DFT results

* SrSnO3 (Imma), at 7.5 GPa: MACE-MPA-0 (machine-learned potential) ΔH relative to Pm-3m -46.81 meV/atom